Simulation summary

crystal; space group; case; functional; remark; result; measured
trigonal Li6NCl3; P-3m1, trigonal; (11-20)-oriented surface, 7.2 Å film; HSE12; -; ionization energy 4.33 eV; -
orthorhombic Lu3Ru2Ge3; Cmcm, orthorhombic; (110)-oriented surface, 7.8 Å film; r²SCAN; -; "mean distance to the nearest neighbour 2.558 Å; distance between the film's outermost nuclei 6.876 Å; shortest distance between two atoms 2.396 Å"; -
hexagonal Mg10Zn3Ga3; P-62m, hexagonal; neutral zinc-on-gallium antisite defect (Zn_Ga), 32-atom cell; r²SCAN; -; "mean outward shift of the defect site's first shell of neighbours -0.017 Å; largest shift of a host atom 0.045 Å"; -
La6Co2Pd; -; (11-20)-oriented film, about 14 Å thick ({10-10} on the underlying hexagonal axes); GGA-PBEsol; -; "lattice constant a 6.468 Å; lattice constant b 12.06 Å; mean distance to the nearest neighbour 2.649 Å; height between the outermost atoms 12.30 Å"; -
trigonal InBSb2; P3m1, trigonal; (11-20)-oriented surface, 8.1 Å film; HSE; -; calculated band gap 0.65 eV; -
TaSnSe2; P-6m2; (11-20) surface, 10.2 Å film; r²SCAN-L; -; work function 4.16 eV; -
rhombohedral Ti2Ta2Ru3Cu; R3m, rhombohedral; neutral tantalum-on-ruthenium antisite defect (Ta_Ru) (site 2 of 3), 32-atom cell, from the pure elements; PET-OMat-S (machine-learned potential); -; defect formation energy 1.01 eV; -
hexagonal Ce2In; P63/mmc, hexagonal; (11-20)-oriented surface, 8.1 Å film; GGA-PBEsol; -; "density of states within about 0.2 eV of the Fermi level 4.137 states/eV per atom; spin polarisation near the Fermi level 60.59 %; largest spin moment on one atom 0.986 μB"; -
triclinic PtSi3As2; P1, triclinic; gallium incorporated on the silicon sublattice (Ga_Si) (site 1 of 6), 1 in 18; PET-OMat-S (machine-learned potential); -; substitution energy 0.08 eV; -
orthorhombic HfTa2NbC4; Pmm2, orthorhombic; neutral vacancy on the niobium sublattice (V_Nb), 32-atom cell, from the pure elements; HSE; doubtful: it includes the strain energy of another functional's geometry; defect formation energy 5.24 eV; -
tetragonal Pd3Al; I4/mcm, tetragonal; neutral vacancy on the aluminum sublattice (V_Al), 32-atom cell; r²SCAN; -; density of states within about 0.4 eV of the Fermi level 0.606 states/eV per atom; -
Sr2CaAu; Pnma; -; SevenNet-0 (machine-learned potential); -; volume 38.5 Å³/atom; -
ZrV2; P63/mmc; (10-10) surface, 4.5 Å film; r²SCAN; -; calculated band gap 0.00 eV; bulk ZrV2 (Fd-3m): band gap 0 eV (a metal, no gap)
Li4CuCl5; R3m; neutral Li vacancy (site 1 of 4), 40-atom cell, from the pure elements; BEEF-vdW; -; defect formation energy 3.54 eV; -
rhombohedral TiCrC; R3m, rhombohedral; (11-20)-oriented surface, 10.3 Å film; LDA; -; density of states within about 0.2 eV of the Fermi level 0.896 states/eV per atom; -
monoclinic Cd2Hg2ZnS5; Cm, monoclinic; -; HSE; -; volume 24.4 Å³/atom; -
Fe12Co3Ni; Pm-3m; -; GGA-PBEsol; -; bulk modulus 214 GPa; -
tetragonal Rh2NiAl3; P4/mmm, tetragonal; -; r²SCAN; -; density of states within about 0.2 eV of the Fermi level 0.393 states/eV per atom; -
monoclinic Mg2CdZnS4; Cm, monoclinic; (010)-oriented surface, 8.0 Å film; HSE; -; electron affinity 3.20 eV; -
rhombohedral Ta2W3; R-3m, rhombohedral; -; SG4; -; density of states within about 0.2 eV of the Fermi level 0.415 states/eV per atom; -
monoclinic SrGaTaO5; C2/c, monoclinic; -; WC; -; mean electron mass 0.66 m_e; -
rhombohedral Na2LiScCl6; R3, rhombohedral; neutral vacancy on the chlorine sublattice (V_Cl) (site 1 of 2), 40-atom cell, from the pure elements; r²SCAN+D3(BJ)-ATM; doubtful: it includes the strain energy of another functional's geometry; defect formation energy 4.59 eV; -
tetragonal ScPd7P2; I4/mmm, tetragonal; neutral vacancy on the phosphorus sublattice (V_P), 30-atom cell, from the pure elements; MACE-MPA-0 (machine-learned potential); -; defect formation energy 1.91 eV; -
tetragonal Ge3Si; I-42d, tetragonal; (110)-oriented surface, 4.0 Å film, hydrogen-capped; HISS; -; ionization energy 5.57 eV; -
monoclinic MgGa2GeO6; C2/c, monoclinic; (100)-oriented surface, 8.3 Å film; HSEsol; -; calculated smallest direct gap 4.309 eV; -
half-Heusler NiMnSb; -; neutral vacancy on the manganese sublattice (V_Mn), 24-atom cell, from the pure elements; r²SCAN; -; defect formation energy 1.66 eV; -
TiPt2; -; (010) film, about 8 Å thick; LDA; -; density of states within about 0.2 eV of the Fermi level 1.137 states/eV per atom; -
Fe3Al; Fm-3m; -; PBEsol+DMFT; -; "largest lasting moment of a d shell in the paramagnet 2.206 μB; largest instantaneous moment of a d shell 2.536 μB"; -
trigonal NaIrS2; P-3m1, trigonal; -; HSE; -; calculated band gap 2.24 eV; -
monoclinic TiSn3S4Se4; Pm, monoclinic; neutral vacancy on the sulfur sublattice (V_S) (site 1 of 4), 24-atom cell, from the pure elements; rVV10; -; defect formation energy 1.31 eV; -
Ca2HfThBr12; Pmm2; -; r²SCAN+D3(BJ); -; "density 5.303 g/cm³; mean distance to the nearest neighbour 2.879 Å; lattice constant a 3.967 Å; lattice constant b 9.027 Å; lattice constant c 12.68 Å; mean distance from Th to its 8 nearest neighbours 2.966 Å"; -
monoclinic K2Cd2STe2; C2/m, monoclinic; selenium incorporated on the sulfur sublattice (Se_S), 1 in 4; HSE; -; "calculated widest gap near the Fermi level 2.289 eV; calculated gap between filled and empty levels 2.289 eV"; -